First-principles data

Q: What does MEAM (force field) give for L12 FePd3 (Pm-3m) (at p = 5 GPa) (remark: without LO-TO splitting)?
A: The ω_max(Γ) is 212 cm^-1.

Task: estimate the r²SCAN result for Al1 As4 Ga2 In1 (I-4) (remark: without LO-TO splitting).
Answer: ω_max(Γ) 345 cm^-1

Task: estimate the SG4 result for orthorhombic VIr (uniaxial strain ∥ [100]: -1.5%) (remark: without LO-TO splitting).
Answer: ω_max(Γ) 352 cm^-1

Task: estimate the GGA-PBEsol result for Sr2PbO4-type Cd2SnO4 (uniaxial strain ∥ [001]: +0.75%) (remark: without LO-TO splitting).
Answer: ω_max(Γ) 585 cm^-1

Task: estimate the GGA-PBEsol result for Cd5 Mg1 S6 (Cm) (-3.6% biaxial strain in (010), no Poisson relaxation) (remark: without LO-TO splitting).
Answer: ω_max(Γ) 383 cm^-1

Task: estimate the PET-OMat-S (machine-learned potential) result for ThSi2-type YSi2 (I4_1/amd) ((110) biaxial strain, ε = +3%) (remark: without LO-TO splitting).
Answer: ω_max(Γ) 364 cm^-1

Q: What does PBEsol+U+D4 give for Cd1 In1 N1 O1 (Pmc2_1) (remark: without LO-TO splitting)?
A: The ω_max(Γ) is 593 cm^-1.

Q: What does PET-OMat-S (machine-learned potential) give for Hf1 Nb1 Si1 (Ima2) (remark: without LO-TO splitting)?
A: The ω_max(Γ) is 367 cm^-1.